Computed values

With the study of a defect (r2SCAN+rVV10, against HSE06's band edges), we obtain for Pd(Ag) in K8Ag8Mg8HfSn7O32 in P1, no. 1 a defect formation enthalpy at mid-gap EF under the growth conditions most favourable to the defect of 1.95 eV. With the study of a defect (r2SCAN, against HSE06's band edges, with one trapped carrier's self-interaction removed), we obtain for Ag(Ba) in BaSiS3 in Pnma, no. 62 a defect formation enthalpy at mid-gap EF under the growth conditions most favourable to the defect of 0.30 eV. With the study of a defect (r2SCAN, against HSE06's band edges), we obtain for Ni(Ge) in ZnAl2GeN4 in I-42m, no. 121 a defect formation enthalpy at mid-gap EF under the growth conditions most favourable to the defect of 4.50 eV. With the study of a defect (r2SCAN+rVV10, against HSE06's band edges), we obtain for H(i) in ordered In0.25Al0.75Sb in Pmn21, no. 31 a defect formation enthalpy at mid-gap EF under the growth conditions most favourable to the defect of 1.34 eV. Calculations on H(i) in YAuTe2 in Cm, no. 8 with the study of a defect (r2SCAN+rVV10, against HSE06's band edges) yield a defect formation enthalpy at mid-gap EF under the growth conditions most favourable to the defect of 1.24 eV. With the study of a defect (r2SCAN, against HSE06's band edges, with one trapped carrier's self-interaction removed), we obtain for Si(P) in ordered In0.25Al0.75P in Pmc21, no. 26 a defect formation enthalpy at mid-gap EF under the growth conditions most favourable to the defect of 1.43 eV. Calculations on H(i) in Ruddlesden–Popper Cs2SnI2Cl2 with the study of a defect (r2SCAN+rVV10, against HSE06's band edges) yield a defect formation enthalpy at mid-gap EF under the growth conditions most favourable to the defect of 1.87 eV and a defect formation energy of interstitial hydrogen in the +1 charge state for EF at the top of the valence band of 1.24 eV. Calculations on Mn(Ca) in ordered Sr0.5Ca0.5UO4 in C2/m, no. 12 with the study of a defect (r2SCAN, against HSE06's band edges) yield a defect formation enthalpy at mid-gap EF under the growth conditions most favourable to the defect of 0.47 eV. With the study of a defect (r2SCAN, against HSE06's band edges, with one trapped carrier's self-interaction removed), we obtain for Si(P) in Ca2P2Se6 in P21/c, no. 14 a defect formation enthalpy at mid-gap EF under the growth conditions most favourable to the defect of 0.04 eV. Calculations on Li(Be) in ordered BeSe0.5S0.5 in I-42d, no. 122 with the study of a defect (r2SCAN, against HSE06's band edges, with one trapped carrier's self-interaction removed) yield a defect formation enthalpy at mid-gap EF under the growth conditions most favourable to the defect of 0.38 eV. With the study of a defect (r2SCAN, against HSE06's band edges), we obtain for H(i) in Sr4Sb2O in I-42d, no. 122 a defect formation enthalpy at mid-gap EF under the growth conditions most favourable to the defect of 1.19 eV. Calculations on As(Se) in ordered BeSe0.75S0.25 in I-42m, no. 121 with the study of a defect (r2SCAN, against HSE06's band edges, with one trapped carrier's self-interaction removed) yield a defect formation enthalpy at mid-gap EF under the growth conditions most favourable to the defect of 0.71 eV. With the study of a defect (r2SCAN, against HSE06's band edges), we obtain for N on O's site in ZnSc2O4 in Fd-3m a defect formation enthalpy at mid-gap EF under the growth conditions most favourable to the defect of 2.78 eV. With the study of a defect (r2SCAN+rVV10, against HSE06's band edges), we obtain for H(i) in BeSiAs2 in Pca21, no. 29 a defect formation enthalpy at mid-gap EF under the growth conditions most favourable to the defect of 1.85 eV. With the study of a defect (r2SCAN, against HSE06's band edges), we obtain for H(i) in Ca2Y2O5 in Cmcm, no. 63 a defect formation enthalpy at mid-gap EF under the growth conditions most favourable to the defect of 0.25 eV. Calculations on P(S) in ordered Hf1.5Zr1.5TaO3NS4 in P1, no. 1 with the study of a defect (r2SCAN, against HSE06's band edges) yield a defect formation enthalpy at mid-gap EF under the growth conditions most favourable to the defect of 1.63 eV. With the study of a defect (r2SCAN, against HSE06's band edges, with one trapped carrier's self-interaction removed), we obtain for Na(Ca) in Ca3Sn2O7 in Cmc21, no. 36 a defect formation enthalpy at mid-gap EF under the growth conditions most favourable to the defect of 0.75 eV. With the study of a defect (r2SCAN+rVV10, against HSE06's band edges), we obtain for H(i) in HgBe2Te3 in Pmn21, no. 31 a defect formation enthalpy at mid-gap EF under the growth conditions most favourable to the defect of 1.19 eV. Calculations on H(i) in LiCa6LaTi8O24 in Pm, no. 6 with the study of a defect (r2SCAN, against HSE06's band edges) yield a defect formation enthalpy at mid-gap EF under the growth conditions most favourable to the defect of -0.30 eV. With the study of a defect (r2SCAN, against HSE06's band edges), we obtain for Na on Sr's site in Sr3SnTe4 in R-3m a defect formation enthalpy at mid-gap EF under the growth conditions most favourable to the defect of -0.30 eV. Calculations on interstitial Cl in GaAl5O9 in P-3 with the study of a defect (r2SCAN, against HSE06's band edges) yield a defect formation enthalpy at mid-gap EF under the growth conditions most favourable to the defect of 10.74 eV and an interstitial incorporation energy of chlorine from its elemental phase, with the Fermi level at the centre of the band gap of 9.54 eV. Calculations on P(S) in LiCuAl2S4 in P-4m2, no. 115 with the study of a defect (r2SCAN, against HSE06's band edges, with one trapped carrier's self-interaction removed) yield a defect formation enthalpy at mid-gap EF under the growth conditions most favourable to the defect of 0.64 eV. Calculations on Si(As) in SrMg2As2 in P-3m1, no. 164 with the study of a defect (r2SCAN+rVV10, against HSE06's band edges, with one trapped carrier's self-interaction removed) yield a defect formation enthalpy at mid-gap EF under the growth conditions most favourable to the defect of 0.70 eV. With the study of a defect (r2SCAN+rVV10, against HSE06's band edges), we obtain for B(C) in antifluorite diberyllium carbide a defect formation enthalpy at mid-gap EF under the growth conditions most favourable to the defect of 0.68 eV.